Computed values

Calculations on Nb2VAu9 (P-3m1) with r2SCAN (remark: doubtful: the cell and its end members may not have kept one structure) yield an energy of mixing from VAu3 and NbAu3 in the Pm-3m structure of -45.50 meV/atom.